Computed values

[harmonic transition-state theory on optB88-vdW//rev-vdW-DF2] reaction AlH(Me-amd)* → AlH* + Me-amd* on Al/Cu-terminated η2-CuAl(001) (axes b < c < a), Me-amd: N,N'-dimethylacetamidinate (remark: the same calculation in rev-vdW-DF2 missed its lab check on barriers): log10 k_f(200 °C) in s⁻¹ = 4.5, log10 k_f(300 °C) in s⁻¹ = 6.2, log10 k_f(400 °C) in s⁻¹ = 7.3, log10(k_rev/s⁻¹) at 300 °C, per site at unit coverages = 6.5
[HSE06 ΔSCF on r²SCAN+rVV10 geometries] clean m-ZrO2(-111), C atom (bonded to 2 H, O and C; one of 4 alike) of intact adsorbed Si(OEt)4, θ = 0.75 nm⁻² (remark: not checked against measurements): C 1s core-electron binding-energy shift referenced to the C with 2 H, O and C neighbours in gas-phase tetraethoxysilane = -0.30 eV